First-principles data

Q: What does DFT-PBEsol give for RbUF₆ (space group R3̄, No. 148)?
A: The elastic constant C44 is 4.08 GPa, the largest spin moment on one atom is 1.068 μB, the Poisson's ratio (Hill average) is 0.255, the longitudinal speed of sound in a polycrystal is 2.103 km/s, the transverse speed of sound in a polycrystal is 1.207 km/s and the elastic Debye temperature is 153.6 K.

Q: What does MACE-MPA-0 (machine-learned potential) give for Co₆NiTa₂Ti₂ (space group P3m1, No. 156)?
A: The elastic constant C44 is 38.67 GPa, the Poisson's ratio (Hill average) is 0.371, the longitudinal speed of sound in a polycrystal is 5.295 km/s, the transverse speed of sound in a polycrystal is 2.398 km/s and the elastic Debye temperature is 341.9 K.

Q: What does PET-OMat-S (machine-learned potential) give for PdCu₂Ag (space group P4/mmm, No. 123)?
A: The elastic constant C44 is 74.52 GPa, the Poisson's ratio (Hill average) is 0.361, the longitudinal speed of sound in a polycrystal is 4.294 km/s, the transverse speed of sound in a polycrystal is 2.003 km/s and the elastic Debye temperature is 277.5 K.

Task: estimate the DFT (r2SCAN) result for Ti₂MoNi (space group P4/mmm, No. 123) (cell parameters taken from Ti₂MoPd).
Answer: elastic constant C44 29.00 GPa, Poisson's ratio (Hill average) 0.362, longitudinal speed of sound in a polycrystal 5.178 km/s, transverse speed of sound in a polycrystal 2.409 km/s and elastic Debye temperature 323.0 K

Task: estimate the PET-OMat-S (machine-learned potential) result for Mg₂CoAl (space group P6₃/mmc, No. 194).
Answer: elastic constant C44 50.56 GPa, Poisson's ratio (Hill average) 0.289, longitudinal speed of sound in a polycrystal 5.966 km/s, transverse speed of sound in a polycrystal 3.248 km/s and elastic Debye temperature 420.9 K

Q: What does DFT (LDA) give for SiSn (space group P6₃mc, No. 186)?
A: The elastic constant C44 is 34.61 GPa, the Poisson's ratio (Hill average) is 0.231, the Vickers hardness (empirical estimate) is 6.559 GPa, the longitudinal speed of sound in a polycrystal is 5.132 km/s, the transverse speed of sound in a polycrystal is 3.036 km/s and the elastic Debye temperature is 338.6 K.

Task: estimate the PET-OMat-S (machine-learned potential) result for Co3Ni2 (space group P-3m1).
Answer: elastic constant C44 71.22 GPa, Poisson's ratio (Hill average) 0.270, longitudinal speed of sound in a polycrystal 5.605 km/s, transverse speed of sound in a polycrystal 3.144 km/s and elastic Debye temperature 471.4 K

Q: What does PET-OMat-S (machine-learned potential) give for Fe2Mn7 (space group P-62m)?
A: The elastic constant C44 is 88.03 GPa, the Poisson's ratio (Hill average) is 0.251, the longitudinal speed of sound in a polycrystal is 5.924 km/s, the transverse speed of sound in a polycrystal is 3.416 km/s and the elastic Debye temperature is 511.1 K.

Task: estimate the PET-OMAD-S (machine-learned potential) result for MgPd₆In (space group P4/mmm, No. 123).
Answer: elastic constant C44 75.33 GPa, Poisson's ratio (Hill average) 0.377, longitudinal speed of sound in a polycrystal 4.396 km/s, transverse speed of sound in a polycrystal 1.954 km/s and elastic Debye temperature 264.6 K

Task: estimate the MACE-MPA-0 (machine-learned potential) result for Sr₂NiAu (space group P6₃/mmc, No. 194).
Answer: elastic constant C44 7.07 GPa, Poisson's ratio (Hill average) 0.305, longitudinal speed of sound in a polycrystal 2.731 km/s, transverse speed of sound in a polycrystal 1.446 km/s and elastic Debye temperature 150.6 K

Task: estimate the MACE-MPA-0 (machine-learned potential) result for Zr₈NiPtGa₂ (space group P422, No. 89).
Answer: elastic constant C44 45.42 GPa, Poisson's ratio (Hill average) 0.348, longitudinal speed of sound in a polycrystal 4.553 km/s, transverse speed of sound in a polycrystal 2.199 km/s and elastic Debye temperature 270.7 K

Q: What does PET-OMat-S (machine-learned potential) give for Cr₃GaC₂ (space group P6₃/mmc, No. 194)?
A: The elastic constant C44 is 131.0 GPa, the Poisson's ratio (Hill average) is 0.235, the longitudinal speed of sound in a polycrystal is 7.075 km/s, the transverse speed of sound in a polycrystal is 4.165 km/s and the elastic Debye temperature is 630.6 K.